Simulation summary

AgHgPS$_4$ [Pc] | r2SCAN | occupation n_4d per Ag atom 9.9 | barycentre of the filled part of the Ag 4d band referenced to the valence band edge E$_v$ -2.82 eV | occupation n_5d per Hg atom 9.9 | barycentre of the filled part of the Hg 5d band referenced to the valence band edge E$_v$ -6.49 eV | occupation n_3p per P atom 2.8 | occupation n_3p per S atom 4.7